First-principles data

optB88-vdW//rev-vdW-DF2 predicts that the surface reaction NH$_{3}$(ads) → NH$_{2}$(ads) + H(ads) on Cp-covered Ru(0001) (1.3 Cp nm⁻²) (1.59 nm² cell) (remark: the same calculation in rev-vdW-DF2 missed its lab check on clean surfaces' barriers; the clean surface's cell may differ in width) has an energy of the transition state less that on the clean surface, both relative to the gas of 0.10 eV. rev-vdW-DF2 predicts that the reaction Al(Me-amd)* → Al* + Me-amd* on Al-terminated θ-CuAl2(001) precovered with 8.2 N per nm² (1.46 nm² cell, Me-amd: N,N'-dimethylacetamidinate) (remark: this method missed its lab check on clean surfaces' barriers; the saddle has no imaginary mode on a rigid slab; the surface itself rearranges; the search may have missed a lower arrangement of the layer; may include a further rebuilding of the surface; the barrier may be too low, as DFT didn't follow the whole path; DFT didn't follow the whole path; it binds differently on the clean surface) has an energy of the transition state less that on the clean surface, both relative to the gas of 0.60 eV. RPBE//rev-vdW-DF2 gives the reaction H2* → 2 H* on Mo(110) precovered with 1.1 C6H6 per nm² (1.75 nm² cell) (remark: the clean surface's cell may differ in width) an energy of the transition state less that on the clean surface, both relative to the gas of 0.02 eV. rev-vdW-DF2 gives the reaction H2* → 2 H* on Ir(111) precovered with 2.5 (EtCp) per nm² (1.61 nm² cell) (remark: this method missed its lab check on clean surfaces' barriers; the saddle is mainly another motion than the bond's breaking; the clean surface's cell may differ in width; the clean surface's value is doubtful) an energy of the transition state less that on the clean surface, both relative to the gas of 0.33 eV. rev-vdW-DF2 gives the reaction Ni(Cp)* → Ni(cyclo[CCHCHCHCH])* + H* on Al/Ni-terminated NiAl(110) precovered with 3.2 I per nm² (0.94 nm² cell) (remark: this method missed its lab check on clean surfaces' barriers; the barrier may be too high, as the path starts above the reactants' lowest state; it binds differently on the clean surface) an energy of the transition state less that on the clean surface, both relative to the gas of -0.06 eV. RPBE//rev-vdW-DF2 gives the bond-breaking step Rh(CH$_{2}$CHCH$_{2}$)$_{3}$* → Rh(CH$_{2}$CHCH$_{2}$)$_{2}$(CH$_{2}$CHCH)* + hydrogen adatom on rhodium (111) with a preadsorbed NH density of 3.8 nm⁻² (1.57 nm² cell) (remark: it binds differently on the clean surface) an energy of the transition state less that on the clean surface, both relative to the gas of 0.61 eV. optB88-vdW//rev-vdW-DF2 gives the dissociation of adsorbed SiH$_{3}$Cl into adsorbed SiH$_{2}$Cl and H on O-covered, Si-terminated tetragonal MoSi$_{2}$(112) (12.1 O nm⁻²) (1.24 nm² cell) (remark: the same calculation in rev-vdW-DF2 missed its lab check on clean surfaces' barriers; the layer has a lower arrangement that the search missed; the surface itself rearranges; may include a further rebuilding of the surface; it binds differently on the clean surface) an energy of the transition state less that on the clean surface, both relative to the gas of 0.73 eV. rev-vdW-DF2 gives the reaction SiH2Cl2* → SiH2Cl* + Cl* on Co/Si-terminated CoSi(100) precovered with 8.5 Cl per nm² (1.17 nm² cell) (remark: this method missed its lab check on clean surfaces' barriers; the layer rearranges into a higher form than its reference, and a lower one may exist; it binds differently on the clean surface) an energy of the transition state less that on the clean surface, both relative to the gas of 3.58 eV.